Simulation summary

- elementary step cyclo[CH2CH2CH2CHCHCH]* → 1,3-CHD* + H* over Mo(321), chd: 1,3-cyclohexadiene: harmonic transition-state theory on RPBE//rev-vdW-DF2 log10 of the forward rate constant in s⁻¹ (200 °C) 9.5, log10 of the forward rate constant in s⁻¹ (300 °C) 10.1, log10 of the forward rate constant in s⁻¹ (400 °C) 10.6, log10 of the backward rate constant in s⁻¹ (300 °C, per site at unit coverages) 4.8
- the reaction H2O* + O* → 2 OH* on Ru(0001) precovered with 11.8 O per nm², 1.02 nm² cell: harmonic transition-state theory on rev-vdW-DF2 (remark: this method missed its lab check on clean surfaces' barriers; the layer rearranges into a higher form than its reference, and a lower one may exist) log10 of the forward rate constant in s⁻¹ (200 °C, per site at unit coverages) 4.6, log10 of the forward rate constant in s⁻¹ (300 °C, per site at unit coverages) 6.0, log10 of the forward rate constant in s⁻¹ (400 °C, per site at unit coverages) 6.9